First-principles data

* antifluorite Li2O: r²SCAN with HSE06 band edges (remark: only lower bounds) n-type Fermi-level limit below the conduction band edge 1.56 eV